Calculated properties

- amorphous Al2O3 with 7.2 OH/nm², MoO2Cl2 adsorbed on a full inhibitor layer of (dimethylamino)trimethylsilane (bound by SiMe3(NMe2) + H* → SiC3H9* + C2H7N; 2.7 per nm²), less one molecule per cell,, 1.11 nm² surface unit cell: rev-vdW-DF2//r2SCAN+rVV10 (remark: not checked against measurements; one patch of a glass that a learned potential made; the slab has a lower form) molecular adsorption energy (negative if bound) -1.25 eV
- beta-Ga2O3 (C2/m), Zn migration by the vacancy mechanism, path: the lowest for long-range travel along one line, on Ga's site, paired with a vacancy of Ga, charge -4: HSE (remark: the pair may not be bound; not checked against measurements) migration barrier 2.16 eV